Within r2SCAN, tetragonal BeGaAsTe (P-42_1m, No. 113) is found to have a density of 5.15 g/cm³, an energy above competing phases of 24 meV/atom and a cohesive energy of 3.38 eV/atom.

Within r²SCAN+U+rVV10, monoclinic PdCrCl6 (P2/c, No. 13) is found to have a density of 3.40 g/cm³ and an energy above competing phases of 14 meV/atom.